Computed values

diffusion of the pair of substitutional O and a vacancy on N sites along the Σ3 (112)[1-10] symmetric tilt grain boundary in rock-salt TiN by r2SCAN (remark: not checked against measurements) => segregation energy from the same defect in bulk TiN (negative if bound) -1.15 eV